crystal & space group & functional & V/N [Å3/atom] \\
\hline
La2MnRuGa2 & P-4m2 & r2SCAN meta-GGA & 22.7 \\
SrLu11Ir12 & P4/mmm & r2SCAN meta-GGA & 18.9 \\